| Crystal | Theory | Remark | Thermochemical threshold E<sub>th</sub>(0 K) [eV] |
|---|---|---|---|
| the gas-phase dissociative electron attachment e⁻ + Ru(allyl)I → RuI + allyl⁻ | ωB97M-V//ωB97X-D3(BJ) | not checked against measurements | 2.45 |
| the gas-phase ion-pair formation e⁻ + HfCl(OMe)3 → HfCl(OMe)2⁺ + OCH3⁻ + e⁻ | ωB97M-V//ωB97X-D3(BJ) | not checked against measurements | 10.18 |
| GaO(g) + e⁻ → Ga⁻(g) + O(g) | r²SCAN-D4//ωB97X-D3(BJ) | not checked against measurements; an atom's spin-orbit lowering may be too small | 3.94 |
| SiF(NH<sub>2</sub>)<sub>2</sub>⁺ + F + 2e⁻ channel in electron ionization of gaseous SiF<sub>2</sub>(NH<sub>2</sub>)<sub>2</sub> | ωB97M-V//ωB97X-D3(BJ) | not checked against measurements | 13.32 |
| e + ScH<sub>2</sub>(NH<sub>2</sub>) → NH<sub>2</sub> + ScH<sub>2</sub>+ + 2e (dissociative ionization, gas phase) | r²SCAN-D4//ωB97X-D3(BJ) | not checked against measurements; a ground state's spin is unsure | 10.98 |
| ionizing electron collision that splits a free MgI molecule to give I + Mg⁺ + 2e | B2GP-PLYP-D3(BJ)//ωB97X-D3(BJ) | not checked against measurements | 9.53 |
| gas-phase electron-impact dissociative ionization Mo(CO)3(PF3) + e⁻ → CO⁺ + Mo(CO)2(PF3) + 2e⁻ | ωB97M-V//ωB97X-D3(BJ) | not checked against measurements | 15.67 |
| gas-phase DEA reaction GaH(OH) + e⁻ → Ga(OH) + H⁻ | ωB97M-V//ωB97X-D3(BJ) | not checked against measurements | 0.23 |